Computed values

With PBEsol, we obtain for a neutral vacancy on the carbon sublattice (V_{C}) (next to 3 Nb and 3 Y) in triclinic yttrium niobium carbide Y2Nb2C3 (P-1, no. 2) (periodic cell with 35 atoms) an average DOS within approximately ±0.4 eV of the Fermi level of 0.529 states/eV per atom.
Calculations on a neutral zinc-on-gold antisite defect (Zn_{Au}) in tetragonal intermetallic Zr2AuZn (P4/mmm, no. 123) (pure-element reservoirs, 32-atom supercell) with r2SCAN+SOC (remark: doubtful: it includes the strain energy of another functional's geometry) yield a defect formation enthalpy ΔH_f of 0.51 eV.
With HSE12, we obtain for the monoclinic rubidium barium tin selenide Rb2BaSn2Se4 (100) surface (C2/m, no. 12) (thickness t = 8.1 Å) a theoretical direct gap E_g,dir of 2.374 eV.
Calculations on a neutral K vacancy in KCuC2 (P42/mmc) (32-atom cell) with r2SCAN yield a theoretical widest band gap in the vicinity of the Fermi level of 2.063 eV and a theoretical energy gap between occupied and unoccupied states of 0.000 eV.